DFT results

crystal & symmetry & theory & remark & magnetic moment [Bohr magnetons per atom] \\
\hline
Os2Al3 & I4/mmm & r2SCAN meta-GGA & - & 0.0 \\
orthorhombic Cd$_2$HgSSe$_2$ & Cmc2$_1$ & r²SCAN+rVV10 & - & 0.0 \\
Ti3FePd12 & P-6m2 & r2SCAN meta-GGA & - & 0.0 \\
orthorhombic AgAsK$_2$ & Cmcm & HSE06 hybrid DFT & - & 0.0 \\
rhombohedral InSe$_8$Zr$_4$ & R-3m & r2SCAN meta-GGA & - & 0.0 \\
trigonal Au$_{12}$Ga$_7$La$_2$ & P-3 & r2SCAN meta-GGA & - & 0.0 \\
cubic O$_3$PbTi & - & r²SCANh & - & 0.0 \\
rhombohedral MgN$_2$Ti & R-3m & r²SCANh & - & 0.0 \\
triclinic Ba$_8$F$_{40}$LaRh$_7$ & P-1 & r2SCAN meta-GGA & - & 0.0 \\
Ga2TeSe & P-6m2 & r²SCAN+rVV10 & - & 0.0 \\
tetragonal La$_2$O$_2$Te & I4/mmm & r2SCAN meta-GGA & - & 0.0 \\
monoclinic Al$_3$Cr$_4$LuMg$_4$S$_{16}$ & P2/m & r2SCAN meta-GGA & - & 0.0 \\
orthorhombic K$_2$O$_7$Sn$_3$ & Pnma & r2SCAN meta-GGA & - & 0.0 \\
monoclinic CrOSe$_2$Y & C2/m & r2SCAN meta-GGA & the magnetic order is undecided & 0.0 \\
hexagonal FeSn$_2$Zr$_6$ & P-62m & DFT (PBEsol) & - & 0.0 \\
orthorhombic PScTi & Pnma & r²SCAN+rVV10 & - & 0.0 \\
orthorhombic GaNOZn & Pmn2$_1$ & r²SCAN+rVV10 & - & 0.0 \\
orthorhombic CsLaMnSe$_3$ & Cmcm & r2SCAN meta-GGA & - & 0.0 \\
triclinic F$_{48}$Ge$_7$Pb$_8$W & P-1 & PBE0 & the magnetic order is undecided & 0.0 \\
orthorhombic HoITe & Pmmn & r²SCAN+D4 & 4f moments left out & 0.0 \\
orthorhombic Se$_3$Si$_4$ & Pmmn & r2SCAN meta-GGA & - & 0.0 \\
orthorhombic HfRuSi & Ima2 & r2SCAN meta-GGA & - & 0.0 \\
orthorhombic CFe$_{10}$Ga$_3$La & Fmm2 & r2SCAN meta-GGA & - & 0.0 \\
hexagonal BSn$_3$Zr$_5$ & P6$_3$/mcm & r2SCAN meta-GGA & - & 0.0 \\